{"compound": "antiperovskite Sr3SnO", "space_group": "Pm-3m", "system": "P_O, 1 in 7", "method": "r²SCAN+D3(BJ)-ATM", "energy of substitution [eV]": 5.13}